## InAlO3 (Pnma)
r2SCAN results
heat of formation: -2.53 eV/atom